First-principles data

Crystal  Space group  Case  Functional  Remark  Result
GaNiRuMg  #216  (110) surface, 8.4 Å thick film  HISS  -  calculated band gap E_g 0.00 eV
BaHOCl  Pnma  neutral H interstitial, 32-atom cell  MS-PBEl  -  net spin magnetisation per cell 1 Bohr magnetons; maximum spin magnetic moment on a single atom 0.059 Bohr magnetons
La3Cr2N6  I4/mmm  -  vdW-DF  doubtful  maximum spin magnetic moment on a single atom 0.933 Bohr magnetons
orthorhombic MgGeN₂  #33  Sc_Ge defect, 1-in-8 replacement  r2SCAN+rVV10  -  net spin magnetisation per cell 0.926 Bohr magnetons; maximum spin magnetic moment on a single atom 0.202 Bohr magnetons
Cu₂PdHf₂  #127  Cd_Pd defect, 1-in-6 replacement  DFT-PBEsol  -  electronic density of states near the Fermi level (within about 0.4 eV) 0.780 states/eV per atom
AlGa₇N₅As₃  #8  Ga_As⁰ defect (site 1 of 3), 32-site supercell  DFT-r2SCAN  -  electronic density of states near the Fermi level (within about 0.4 eV) 0.086 states/eV per atom
V₅Sb₄  #87  -  PET-OMat-S (machine-learned potential)  -  volume 18.8 A^3/atom
La3ScH4I8  Imm2  -  HSE06+D3  -  mean interatomic distance between scandium and its 3 nearest neighbouring atoms 2.260 Å
Cu₃Ni₂Pt  #8  -  DFT-PBEsol  -  electronic density of states near the Fermi level (within about 0.2 eV) 1.040 states/eV per atom; VRH shear modulus G 74.97 GPa; Young's modulus (Voigt–Reuss–Hill average) 200.7 GPa; Voigt-Reuss-Hill Poisson ratio ν_VRH 0.338; longitudinal wave speed c_L in a polycrystal 5.079 km s⁻¹; isotropic aggregate V_S 2.510 km s⁻¹
MoN  #156  B_N defect, 1-in-18 replacement  DFT-r2SCAN  -  electronic density of states near the Fermi level (within about 0.4 eV) 0.509 states/eV per atom
Ir₅TiMg₂B₂  #127  Cu_Ir defect (4-fold site), 1-in-20 replacement  DFT-HSE06  -  electronic density of states near the Fermi level (within about 0.4 eV) 0.159 states/eV per atom
InAu  #194  Pb_In defect, 1-in-16 replacement  DFT-PBEsol  doubtful  substitution energy E_sub 0.36 eV
InNbTi₂  #225  -  DFT-PBEsol  -  softest optical mode frequency at q = 0 (negative if unstable) 159.7 1/cm
Zr2N  I41/amd  (101) surface, 8.1 Å film  DFT-HSE06  -  vacuum work function 2.96 eV
RhMoP  #62  P_Rh⁰ defect, 24-atom supercell, referenced to the pure elements  DFT-r2SCAN  -  E_f 3.56 eV
perovskite LuLaO₃  -  -  DFT-r2SCAN  doubtful: it includes the strain energy of another functional's geometry  ΔH_f -3.83 eV/atom